DFT results

| Compound | Theory | Remark | Result |
|---|---|---|---|
| Cu adatom (single) on Cu(111), top layer Cu_3Mo in composition | transition-state theory on RPBE with PBEsol's prefactor | not checked against measurements; the added element's arrangement is assumed; only a scale, as the barrier is under 3 kT | jump rate per path along the easiest diffusion direction at 250 °C 1.3e+11 s⁻¹; jump rate per path along the easiest diffusion direction at 400 °C 2.6e+11 s⁻¹ |
| Ru adatom (single) on Ru(0001), top layer Ru_3Ge in composition | transition-state theory on r2SCAN+rVV10 with PBEsol's prefactor | not checked against measurements; the slab's magnetism may be an artefact; the added element's arrangement is assumed | jump rate per path along the easiest diffusion direction at 25 °C 83000 s⁻¹; jump rate per path along the easiest diffusion direction at 100 °C 2.9e+06 s⁻¹; jump rate per path along the easiest diffusion direction at 250 °C 1.7e+08 s⁻¹; jump rate per path along the easiest diffusion direction at 400 °C 1.6e+09 s⁻¹ |
| single Cu atom adsorbed on the Mo(110) surface at a biaxial tensile strain of 3% | transition-state theory on r2SCAN+rVV10 | not checked against measurements | jump rate per path along the easiest diffusion direction at 25 °C 1.7e+07 s⁻¹; jump rate per path along the easiest diffusion direction at 100 °C 1.6e+08 s⁻¹; jump rate per path along the easiest diffusion direction at 250 °C 2e+09 s⁻¹; jump rate per path along the easiest diffusion direction at 400 °C 8e+09 s⁻¹ |